O migration by the vacancy mechanism in rock-salt TaC [Fm-3m] (path: the lowest for long-range travel, on C's site, paired with a vacancy of C) was studied in DFT (r2SCAN) (remark: not checked against measurements), where its lowest principal value of the saddle's elastic dipole less the ground state's orientation average (positive if it expands the crystal) equals 2.6 eV, its middle principal value of the saddle's elastic dipole less the ground state's orientation average (positive if it expands the crystal) equals 12.3 eV and its highest principal value of the saddle's elastic dipole less the ground state's orientation average (positive if it expands the crystal) equals 21.3 eV.